compound, space group, functional, result
Cd4SSe2Te, #115, Stillinger-Weber (force field), single-crystal elastic constant C44 33.56 GPa; Poisson's ratio (Voigt–Reuss–Hill average) 0.265; longitudinal wave velocity of the polycrystalline aggregate 3.986 km/s; transverse acoustic velocity vT in polycrystalline form 2.253 km/s; elastic Debye temperature θD 244.5 K
Al4P2AsSb, #160, DFT-PBEsol, single-crystal elastic constant C44 32.88 GPa; Poisson's ratio (Voigt–Reuss–Hill average) 0.274; Vickers hardness HV from an empirical formula 5.793 GPa; longitudinal wave velocity of the polycrystalline aggregate 6.116 km/s; transverse acoustic velocity vT in polycrystalline form 3.413 km/s; elastic Debye temperature θD 397.2 K
K2SnSTe2, #156, PET-MAD-S 1.6 (machine-learned potential), single-crystal elastic constant C44 18.66 GPa; Poisson's ratio (Voigt–Reuss–Hill average) 0.372; longitudinal wave velocity of the polycrystalline aggregate 2.993 km/s; transverse acoustic velocity vT in polycrystalline form 1.349 km/s; elastic Debye temperature θD 141.4 K
LiAgGa2S4, #121, PET-MAD-S 1.6 (machine-learned potential), single-crystal elastic constant C44 25.16 GPa; Poisson's ratio (Voigt–Reuss–Hill average) 0.323; longitudinal wave velocity of the polycrystalline aggregate 4.726 km/s; transverse acoustic velocity vT in polycrystalline form 2.418 km/s; elastic Debye temperature θD 294.0 K